DFT results

## SrZnO₂ (strontium zinc oxide) (R3̄m)
HSE06 results
lattice constant a: 3.827 Å
lattice constant c: 18.01 Å
density: 4.033 g/cm³
mean distance to the nearest neighbour: 1.950 Å

## Li₃YAs₂ (lithium yttrium arsenide) (C2/m)
HSE06 results
lattice constant a: 7.296 Å
lattice constant b: 4.215 Å
lattice constant c: 6.764 Å
density: 4.144 g/cm³
mean distance to the nearest neighbour: 2.618 Å
mean distance from Y to its 6 nearest neighbours: 2.969 Å

## ZnMoO₄ (zinc molybdenum oxide) (I4₁/a), pressurized to 12 GPa
r2SCAN results
lattice constant a: 4.752 Å
lattice constant c: 10.67 Å
density: 6.213 g/cm³
mean distance to the nearest neighbour: 1.824 Å
shortest distance from O to its first shell of neighbours: 1.786 Å
longest distance from O to its first shell of neighbours: 1.786 Å
observed: ZnMoO4 (P-1) at ambient pressure: density = 4.34 g/cm³

## Zr₂AuZn intermetallic (Cmmm)
r2SCAN results
lattice constant a: 5.787 Å
lattice constant b: 8.099 Å
lattice constant c: 3.246 Å
density: 9.709 g/cm³
mean distance to the nearest neighbour: 2.893 Å